Task: estimate the transition-state theory on r²SCAN+rVV10 (no better than guessing on published processes) result for the initial uptake of MoCl5 after the inhibitor bis(dimethylamino)dimethylsilane (100 Pa; a layer with a one-molecule gap in each cell wherever it stays) on natively oxidized Cu (modeled by Cu₂O(100), 5.6 μ-OH/nm²) vs amorphous SiO₂ (4.1 OH/nm²) (under 10 Pa of precursor) (remark: this method missed its lab check on sticking probabilities; first steps on ideal surfaces, not a film's selectivity; one patch of a glass that a learned potential made; the slab has a lower form; this approach missed its lab check on selectivity; uptake on oxidised Cu may be too high).
Answer: log10(rate on oxidised Cu / rate on SiO₂) at 250 °C 4.9